formula, space group, case, theory, result
Sn3Si3C4Ge2, Cm, -, MACE-MPA-0 (machine-learned potential), lowest optical phonon frequency at Γ (imaginary shown as negative) 72.47 1/cm
In4GaB2Sb7, No. 44, -, DFT-r2SCAN, volume 28.7 Å^3/atom
Au2PSe, R-3m, -, rVV10, mean density of states in a window of roughly ±0.2 eV centred on EF 0.462 states/eV per atom; average Fermi velocity 8.075 10⁵ m/s
Ge5Si2, R3m, at 1.5 GPa, DFT-PBEsol, electron effective mass m* 0.24 m_e
Y4CoPtPd, No. 10, -, DFT-PBEsol, volume 22.0 Å^3/atom
Zr3AlC, No. 221, -, LAK, mean density of states in a window of roughly ±0.2 eV centred on EF 0.404 states/eV per atom
La4Ga3Sn, No. 25, -, DFT-PBEsol, mean density of states in a window of roughly ±0.2 eV centred on EF 1.008 states/eV per atom
ScPd6In2, No. 189, -, DFT-PBEsol, bulk modulus K 148 GPa